Computed values

At the HSE level, LaFe2Si (space group R-3m) shows a D(E) averaged from about 0.2 eV below to about 0.2 eV above E_F of 0.521 states/eV per atom, a degree of spin polarisation around E_F of -54.06 % and a largest single-site spin moment (m_max) of 2.695 μB.
At the r2SCAN+D3(BJ) level, Si substituting for Ge in Bi2Ge3O9 (space group P63/m) (1 in 6) (remark: doubtful: it includes the strain energy of another functional's geometry) shows a substitution energy of -3.85 eV.
According to GGA-PBEsol, Bi substituting for Te (site 5 of 7) in Cd5Zn2Te7 (space group R3m) (1 in 21) (remark: doubtful: the moment doesn't fit the electron count, so bands are partly filled on this k-mesh) has a total spin magnetic moment of the cell of 0.555 μB and a largest single-site spin moment (m_max) of 0.107 μB.
According to r²SCAN, the (110) surface of ordered Ba0.75Ca0.25 (space group P4/mmm) (10.1 Å thick layer) has a surface energy σ of 0.35 J/m2.